* Mo (molybdenum) (space group Im-3m, No. 229), freestanding 2.9-nm-thick (110)-oriented thin film, 13-layer slab at 300 K, current in the [001] direction: PBEsol on rescaled r²SCAN geometries (remark: not checked against measurements) ballistic Landauer conductance per unit width at μ − EF = -0.2 eV 46.7 G₀/nm, ballistic Landauer conductance per unit width at μ − EF = -0.1 eV 48.9 G₀/nm, ballistic Landauer conductance per unit width at μ − EF = +0.1 eV 52.0 G₀/nm, ballistic Landauer conductance per unit width at μ − EF = +0.2 eV 55.8 G₀/nm